Simulation summary

gaseous SH, name: sulfanyl radical | ωB97X-D3(BJ) | distance between S and H: 1.343 Å
gaseous H2S⁺, doublet, cation of: hydrogen sulfide | ωB97X-D3(BJ) | centre-to-ligand S–H distance: 1.359 Å | H–S–H angle: 93 degrees
gaseous SH(NEtMe), name: (ethylmethylamido)hydridosulfur | ωB97X-D3(BJ) | centre-to-ligand S–H distance: 1.360 Å | distance between S and N: 1.688 Å | H–S–N angle: 101 degrees